First-principles data

- SnNiEr [Pnma, No. 62]: DFT-r2SCAN hyperbolic window width ΔE 0.00 eV, chroma C* 5, lightness L* 72, colour coordinate a* 4, b* 2, smallest principal value of ħω_p 3.28 eV
- TmMg3Au2 [Pmc21]: DFT-r2SCAN hyperbolic window width ΔE 0.00 eV, chroma C* 0.3, lightness L* 86, colour coordinate a* 0.00, b* 0.0, smallest principal value of ħω_p 3.62 eV
- Sc₄SbTe₃ [I4/mmm, No. 139]: r2SCAN+D4 hyperbolic window width ΔE 0.00 eV, chroma C* 6, lightness L* 58, colour coordinate a* 1, b* -6, smallest principal value of ħω_p 2.59 eV
- ScLuO₂ [R3̄m, No. 166]: DFT-r2SCAN hyperbolic window width ΔE 0.82 eV, chroma C* 12, lightness L* 76, colour coordinate a* -7, b* 9, solar absorptance α_s (flat surface) 59 %
- FeW₅Ta₆ [Immm, No. 71]: DFT-r2SCAN hyperbolic window width ΔE 0.00 eV, chroma C* 4, lightness L* 78, colour coordinate a* 2, b* 3, smallest principal value of ħω_p 4.65 eV
- Fe3Pd4 [C2/m]: DFT-r2SCAN hyperbolic window width ΔE 0.00 eV, chroma C* 3, lightness L* 83, colour coordinate a* 0.00, b* 3, smallest principal value of ħω_p 5.08 eV
- Cr2VTe4 [C2/m]: r2SCAN+rVV10 hyperbolic window width ΔE 0.00 eV, chroma C* 4, lightness L* 65, colour coordinate a* 3, b* -3, smallest principal value of ħω_p 1.29 eV
- ZnY₄Se₃ [I4/mmm, No. 139]: DFT-r2SCAN hyperbolic window width ΔE 0.00 eV, chroma C* 4, lightness L* 68, colour coordinate a* 1, b* 4, smallest principal value of ħω_p 2.36 eV